Simulation summary

| Compound | Case | Method | Remark | Result |
|---|---|---|---|---|
| freestanding (111)-oriented ZrO$_{2}$ thin film 5 cation layers thick, cut from the ferroelectric orthorhombic Pca2_1 phase | polar axis [001], (1×2) surface cell of 92 Å² with 1 × (OH⁻ adsorbed on the P+ surface, H⁺ on the P− surface) | r²SCAN+rVV10 | not checked against measurements; sensitive to the arrangement of H | vacuum level of the positively polarized surface relative to the negatively polarized surface -0.74 eV; IP − IP_bare (each from the bulk valence band edge and averaged over both faces) -0.51 eV |
| a free-standing (011) film of 8 cation layers cut from polar orthorhombic (Pca21) HfO2 | polar axis c, with 1 × (Cl⁻ added on the positive face and H⁺ added on the negative face) per 37 Å² cell | HSE06 on r²SCAN+rVV10 geometries | not checked against measurements; sensitive to the arrangement of H | vacuum level of the positively polarized surface relative to the negatively polarized surface 2.89 eV |
| freestanding (111)-oriented Hf$_{0.5}$Zr$_{0.5}$O$_{2}$ thin film 5 cation layers thick, cut from the ferroelectric orthorhombic Pca2_1 phase | spontaneous polarization along c, Hf/Zr/Hf/Zr plane sequence, top and bottom surfaces each with 4 HF added per 45 Å² | r²SCAN+rVV10 | not checked against measurements; some molecules are loosely bound and turn easily; sensitive to the arrangement of H | vacuum level of the positively polarized surface relative to the negatively polarized surface -3.24 eV; IP − IP_bare (each from the bulk valence band edge and averaged over both faces) -0.03 eV |